Computed values

Compound; System; Method; Remark; FS segregation energy with the solute in its most stable site on either fracture surface, substitutional site in bulk Ir as zero (negative = bound) [eV]
F at the Σ5 symmetric tilt grain boundary on the (310) plane with [001] tilt axis in fcc Ir; solute coverage of one atom per 0.94 nm²; DFT (r2SCAN); "not checked against measurements; a lower, rearranged form isn't counted"; -5.14